clean Rh(111) surface, S atom (bonded to 2 H, and to 2 Rh of the surface) of intact adsorbed H2S, coverage 1.01 per nm² | RPBE ΔSCF on r2SCAN+rVV10 geometries (remark: at best metastable, as a reacted form is lower) | EB(S 2p3/2) (EF = 0, calibrated to one experimental line): 164.15 eV
Ce-substituted InGaZnO₄ (R3m, 25% of the Ga sublattice, 3.1×10²¹ cm⁻³), crystal with Ga and Zn in separate layers, periodic array of neutral dopants, at the undoped r2SCAN lattice, no spin-orbit coupling | LAK on r2SCAN geometries (remark: not checked against measurements; dopant states pin the Fermi level, so the carrier count is an estimate) | spin magnetic moment per dopant atom: 0.84 μ_B | magnetic moment of the cerium atom: 0.69 μ_B | magnetic moment on the neighbours of Ce: -0.04 μ_B
the gas-phase dissociative electron attachment e⁻ + AlMeCl → AlCl⁻ + CH3 | r2SCAN-D4//ωB97X-D3(BJ) (remark: not checked against measurements) | thermochemical threshold at 0 K: 1.28 eV
zinc-blende InP (F-43m, cubic), pair made of H at an interstitial site and a Be substitutional on In, charge 0, C3v symmetry, local vibrational mode: the highest of 7 found about its light atoms, mainly a stretch of P-H | PBEsol at r2SCAN's lattice (remark: further local modes may be missing) | harmonic wavenumber for a supercell of 64 lattice sites with single-k-point sampling: 2206 cm⁻¹
cyclo[CH(SiH₂)CHCHCHCH] on Ru/Si-terminated CsCl-type RuSi(110) | rev-vdW-DF2 | q_ads (Bader): -0.13 e | ΔΦ upon adsorption (1 adsorbate per 0.97 nm²): -0.88 eV | highest adsorbate normal-mode frequency (harmonic approximation): 3103 cm⁻¹
monoclinic ZrO₂(-111), hydroxylated (4.5 bridging OH per nm²), reaction [C2H3O2]* + MoO2Cl2 → Cl* + [C2H3O2]MoO2Cl* at a full inhibitor layer of acetic acid (bound by AcOH + OH* → C2H3O2* + H2O; 4.5 per nm²), less one molecule per cell,, 1.33 nm² cell | rev-vdW-DF2//r2SCAN+rVV10 (remark: not checked against measurements; in the adsorbed product the ligand only bridges to the surface) | ΔE, separated reactants → adsorbed products: -0.32 eV
amorphous Al₂O₃ surface bearing 7.2 OH groups per nm², reaction acetone → acetone* (bound by its C and its O), 1.11 nm² cell | rev-vdW-DF2//r2SCAN+rVV10 (remark: not checked against measurements; one patch of a glass that a learned potential made; the slab has a lower form) | reaction energy to the adsorbed products relative to the separated reactants (annealed surface): -0.70 eV
the aqueous cleavage of the In-O bond of In(OH)2(H2O)-OIn(OH)2(H2O) (a cluster model of In2O3) by NH3, 3 further explicit waters, etchant at 1 mol/L, a path on which the metal first binds the new group | r2SCAN-D4/SMD//B3LYP-D4 (remark: this method missed its lab check; the metal has fewer neighbors than in many solids, so may react far more easily than its film; the metal may hold too few waters; ωB97M-V's barriers on metals are below measured ones; forms with a further bridge, which can be much lower, were left out) | ΔG‡ at 25 °C (maximum rise in G from the reactants or any prior minimum): 40.2 kJ mol⁻¹ | log10(k_Eyring/s⁻¹) per bond at 25 °C with 1 mol/L etchant: 5.8
a C dangling bond (backed by three Si) with added H near the interface of SiO2 on the polar faces of 4H-SiC (model 3), 0.9 Å into the 4H-SiC from interface 2, the C face, (000-1), of 4H-SiC against SiO2 | HSE06 (remark: one site in one model; shallow levels aren't counted; a lower structure may be missing) | equilibrium defect charge for any Fermi-level position in the band gap of 4H-SiC: 0.00 e
the gas-phase abstraction Zn(C2H5)2 + H → Zn(CH3CH)(C2H5) + H2 | transition-state theory with Eckart tunneling on PW6B95-D3(BJ)//ωB97X-D3(BJ) | log₁₀ of the second-order rate constant (cm³ molecule⁻¹ s⁻¹) in the infinite-pressure limit at 100 °C: -12.3 | log₁₀ of the second-order rate constant (cm³ molecule⁻¹ s⁻¹) in the infinite-pressure limit at 200 °C: -11.9 | log₁₀ of the second-order rate constant (cm³ molecule⁻¹ s⁻¹) in the infinite-pressure limit at 300 °C: -11.6 | log₁₀ of the second-order rate constant (cm³ molecule⁻¹ s⁻¹) in the infinite-pressure limit at 400 °C: -11.4
CoSi₂(111) (bare, Si-Co-Si termination), surface Si atom (bonded to 3 Co, and to O of the adsorbate; 0.1 Å above the adsorbate-free surface's top heavy atom) beside intact adsorbed HCHO, coverage 0.91 per nm² | r2SCAN on r2SCAN+rVV10 geometries | Si Bader charge (ground state): 1.09 e | Bader charge of Si with the core hole (hole charge included): 0.37 e
nitrogen incorporated in place of oxygen in an amorphous In-Zn-O network (In-to-Zn ratio of 2 to 1), at an O site originally bonded to In at 2.09 Å, In at 2.22 Å, In at 2.25 Å, Zn at 2.47 Å, Fermi level at the conduction band minimum, against ½N2 and ½O2 | HISS (remark: a learned potential made the glass; not checked against measurements, and a related check on crystals missed; one site in one model) | formation energy at charge +1: 4.08 eV
Al(CH3)Cl adsorbed on Ru(0001) | RPBE//rev-vdW-DF2 (remark: the same calculation in rev-vdW-DF2 missed its lab check; some starts fell apart, so it may be short-lived) | ΔE_form (ref. Al(s), CH₄(g), HCl(g), H₂(g)): -1.52 eV
clean W(110) surface, reaction Mo(CO)6 → Mo(CO)5* + CO* at a full inhibitor layer of acetic acid (bound by AcOH → C2H3O2* + ½ H2; 7.4 per nm²), 1.48 nm² cell, gas at 10 Pa | transition-state theory on optB88-vdW//r2SCAN+rVV10 (remark: not checked against measurements; a structure isn't fully relaxed; from a constrained structure, not a true saddle; the final products' energy is unknown; the inhibitors move aside, over an unknown barrier; with estimated vibrations) | log₁₀ of the net reaction rate per surface site (s⁻¹) at 150 °C, side reactions ignored: -72.1 | log₁₀ of the net reaction rate per surface site (s⁻¹) at 250 °C, side reactions ignored: -58.8 | log₁₀ of the net reaction rate per surface site (s⁻¹) at 350 °C, side reactions ignored: -49.8
diamond cubic Si (Fd-3m), V on Si's site, charge -1, 2 unpaired electrons | PBEsol (remark: from a small supercell, whose images affect the defect strongly) | V self-force constant (same in all directions): 11.8 eV/Å²
gaseous TiCl2(NH2), name: amidodichlorotitanium | PBE0-D3(BJ)//ωB97X-D3(BJ) (remark: not checked against measurements) | vertical ionization energy: 8.32 eV | adiabatic ionization energy (AIE): 8.10 eV | VEA: 0.84 eV | electron affinity (adiabatic): 1.23 eV | anion vertical detachment energy: 1.82 eV